Simulation summary

HSE06 on r²SCAN geometries predicts that Si3Ge (P-4m2) with B on 12.5% of the Ge sites (1.5×10²¹ cm⁻³) (ordered alloy, periodic array of neutral dopants, at the undoped r2SCAN lattice, no spin-orbit coupling) (remark: not checked against measurements) has a zone-folding-corrected Fermi velocity ratio v_F(doped)/v_F(undoped band) of 1, a spectral weight retained by the unfolded band at E_F of 97 %, a contribution of boron orbitals to the band on the Fermi surface (FS) of 3.0 % and a Fermi-surface band character from the original atom on the dopant site, before substitution of 4.2 %.
TASK on r²SCAN+rVV10 geometries gives 2H-MoSe2 (P63/mmc) with Re on 2% of the Mo sites (3.2×10²⁰ cm⁻³) (bulk layered crystal, periodic array of neutral dopants, at the undoped r2SCAN+rVV10 lattice, no spin-orbit coupling) (remark: not checked against measurements; its carriers are neither clearly free nor bound) a folding-corrected conduction band slope dE/dk relative to the undoped band's, at the energy one electron per dopant would fill up to of 0.99, a conduction-band spectral weight after unfolding, at the energy one electron per impurity atom would reach of 80 %, a Re-derived fraction of the conduction band (CB) at the nominal Fermi level for one electron per impurity of 5.7 % and a replaced-atom character of the undoped conduction band at the energy corresponding to a filling of one electron per dopant of 1.5 %.
TASK on r²SCAN geometries predicts that crystalline InGaZnO₄ (R3m) at a substitutional F doping level of 1.4×10²¹/cm³ (O-site fraction 2.78%) (crystal with Ga and Zn in separate layers, periodic array of neutral dopants, site beside 1 Ga and 3 Zn, at the undoped r2SCAN lattice, site symmetry m, no spin-orbit coupling) (remark: not checked against measurements; another form is close in energy, and other methods may prefer it) has a zone-folding-corrected Fermi velocity ratio v_F(doped)/v_F(undoped band) of 1, a spectral weight retained by the unfolded band at E_F of 98 %, a contribution of fluorine orbitals to the band on the Fermi surface (FS) of 0.5 % and a Fermi-surface band character from the original atom on the dopant site, before substitution of 1.1 %.
LAK on r²SCAN geometries gives 4H-SiC (space group P6₃mc) in which In replaces 6.25% of the C atoms (3.0×10²¹ cm⁻³) (periodic array of neutral dopants, site beside 4 Si (hexagonal), at the undoped r2SCAN lattice, site symmetry 3m, no spin-orbit coupling) (remark: not checked against measurements; another form is close in energy, and other methods may prefer it) a band velocity relative to the undoped band's (corrected for the array's band folding, valence band, at the level that one hole per dopant would reach) of 0.73, a spectral weight retained by the unfolded valence band at the level one hole per dopant would reach of 64 %, a share of the band on In (valence band, at the level that one hole per dopant would reach) of 0.3 % and a share of the band on the replaced atom before doping (valence band, at the level that one hole per dopant would reach) of 4.6 %.